Calculated properties

According to DD-PBE0, N_O in amorphous In-Zn oxide (In:Zn = 1:3) (O site whose first coordination shell was Zn at 1.93, 1.96 and 2.19 Å plus In at 2.17 Å) (remark: a learned potential made the glass; not checked against measurements, and a related check on crystals missed; one site in one model) has a trap depth E$_{c}$ − E$_{t}$ (+1/−1) of 0.74 eV and a trap level E$_{t}$ − E$_{v}$ (+1/−1) of 2.04 eV.